First-principles data

Within r2SCAN, CaCuOCl (Cmcm) is found to have a magnetic moment per atom of 0.00 μ_B/atom. monoclinic BiCaO2Cl (P21/m) was studied in r2SCAN+rVV10, where its magnetic moment per atom equals 0.00 μ_B/atom. orthorhombic Be2MgN2 (Pnma) was studied in r2SCAN+rVV10, where its magnetic moment per atom equals 0.00 μ_B/atom. orthorhombic Cu3I2Br (Imm2) was studied in r2SCAN, where its magnetic moment per atom equals 0.00 μ_B/atom. Na3ErCl6 (P-31c) was studied in r2SCAN+rVV10 (remark: 4f moments left out), where its magnetic moment per atom equals 0.00 μ_B/atom. tetragonal ZnSO4 (anhydrous zinc sulfate) (I-4) was studied in r2SCAN, where its magnetic moment per atom equals 0.00 μ_B/atom. Within r2SCAN, orthorhombic ZnMgF4 (Cmmm) is found to have a magnetic moment per atom of 0.00 μ_B/atom. KPt2P2 (C2/m) was studied in r2SCAN, where its magnetic moment per atom equals 0.00 μ_B/atom. DyNiOsSi2 (P4/nmm) was studied in r2SCAN (remark: 4f moments left out), where its magnetic moment per atom equals 0.00 μ_B/atom. Within r2SCAN, monoclinic Pt3B (Cm) is found to have a magnetic moment per atom of 0.00 μ_B/atom. La2AsTe (P4/mmm) was studied in PBE, where its magnetic moment per atom equals 0.00 μ_B/atom. trigonal Sr9Sb2Se6 (P-31m) was studied in r2SCAN+rVV10, where its magnetic moment per atom equals 0.00 μ_B/atom. hexagonal BeSr3O3Te (P63/mmc) was studied in r2SCAN, where its magnetic moment per atom equals 0.00 μ_B/atom. Within r2SCAN, tetragonal Au2CaSi2 (I4/mmm) is found to have a magnetic moment per atom of 0.00 μ_B/atom. tetragonal PtMg2 (I4/mcm) was studied in r2SCAN, where its magnetic moment per atom equals 0.00 μ_B/atom. Within r2SCAN, cubic BaKAs (F-43m) is found to have a magnetic moment per atom of 0.00 μ_B/atom. rhombohedral AmBaO2 (R-3m) was studied in r2SCAN, where its magnetic moment per atom equals 0.00 μ_B/atom. Within r2SCAN, monoclinic ThTb3Na3Cl16 (C2) (remark: 4f moments left out) is found to have a magnetic moment per atom of 0.00 μ_B/atom. tetragonal GaInBeTe4 (I-4) was studied in r2SCAN+rVV10, where its magnetic moment per atom equals 0.00 μ_B/atom. CsCaAl6Si2 (P4/mmm) was studied in PBE, where its magnetic moment per atom equals 0.00 μ_B/atom. Within r2SCAN, rhombohedral SnSrF6 (R-3) is found to have a magnetic moment per atom of 0.00 μ_B/atom. Within r2SCAN+rVV10, K3SbS4 (Cmc21) is found to have a magnetic moment per atom of 0.00 μ_B/atom. Within r2SCAN, rhombohedral NbSr3LiO6 (R-3c) is found to have a magnetic moment per atom of 0.00 μ_B/atom. Within r2SCAN, NiRh2Sb2Te4 (Pmn21) is found to have a magnetic moment per atom of 0.00 μ_B/atom. orthorhombic Sn3Ir3YLa2 (Amm2) was studied in PBE, where its magnetic moment per atom equals 0.00 μ_B/atom. cubic Cu3PS4 (copper(I) tetrathiophosphate) (P-43m) was studied in r2SCAN, where its magnetic moment per atom equals 0.00 μ_B/atom. tetragonal InThPo (P4/nmm) was studied in r2SCAN, where its magnetic moment per atom equals 0.00 μ_B/atom. rhombohedral UO2Br2 (uranyl dibromide) (R-3m) was studied in r2SCAN+rVV10, where its magnetic moment per atom equals 0.00 μ_B/atom. rhombohedral InNaS2 (R-3m) was studied in r2SCAN, where its magnetic moment per atom equals 0.00 μ_B/atom. Within r2SCAN+rVV10, Ba2LaN2 (R-3m) is found to have a magnetic moment per atom of 0.00 μ_B/atom. Within r2SCAN, LiGa3O5 (Cm) is found to have a magnetic moment per atom of 0.00 μ_B/atom. Ti3PtC2 (P63/mmc) was studied in r2SCAN, where its magnetic moment per atom equals 0.00 μ_B/atom.